At the r2SCAN level, scheelite-type yttrium orthovanadate (ε_biax = +2.4% in the (100) plane, all other strains zero) (remark: doubtful: two programs disagree under PBEsol) shows an E_strain of 12.96 meV/atom.
According to PBEsol, BaAu₂As₂ (P2₁/m) has a volume of 22.4 Å³ per atom.